Computed values

We ran HSE06 on Ag5NiRh4 (space group #156) (remark: doubtful) and found that its net magnetic moment is 0.28 μB/atom. When Br2Cl4CsKMn (space group #119) is calculated with PBEsol+DMFT, the largest lasting moment of a d shell in the paramagnet is 3.301 μB and the largest instantaneous moment of a d shell is 3.509 μB. We ran r²SCAN+D3(BJ) on Pt2SSe5Ti (space group #8) and found that its formation energy is -0.73 eV/atom. We ran rev-vdW-DF2 on Ga2Sb2Se3Te3 (space group #10) and found that its volume is 27.5 Å³/atom. When BaO8Se2Tl2 (space group #166) (+3.6% [0001]/[11-20] shear strain) is calculated with PBEsol, the energy relative to the unstrained cell is 0.826 meV/atom and the shear stress is 0.435 GPa. When LiBa4Nb3O12 (space group Im-3m) is calculated with mBJ, the median energy of the optical transitions is 8.563 eV. We ran r²SCAN+D3(BJ) on C4Cl4S3 (space group #2) (at a pressure of 3 GPa) and found that its longest distance from Cl to its first shell of neighbours is 2.066 Å and its change in volume is -14.43 %. We ran r²SCAN+D3(BJ) on C8H7Cl4N2O2 (space group #11) and found that its lowest optical phonon at the zone centre (negative if imaginary) is 29.64 cm⁻¹.